Calculated properties

transition-state theory on rev-vdW-DF2//r2SCAN+rVV10 (no better than guessing on published processes) gives the initial uptake of Mo(CO)6 after the inhibitor trimethylamine (100 Pa; a full layer wherever it stays) on bare Mo(110) versus amorphous Si3N4 with 4.3 NH2 and 4.3 NH per nm² (precursor at 10 Pa) (remark: this method missed its lab check on sticking probabilities; first steps on ideal surfaces, not a film's selectivity; one patch of a glass that a learned potential made; the slab has a lower form; this approach missed its lab check on selectivity; uptake on Mo(110) is rough) a log10 of the uptake rate on Mo(110) over that on Si3N4 (150 °C) of 8.0, a log10 of the uptake rate on Mo(110) over that on Si3N4 (250 °C) of 6.2 and a log10 of the uptake rate on Mo(110) over that on Si3N4 (350 °C) of 5.0.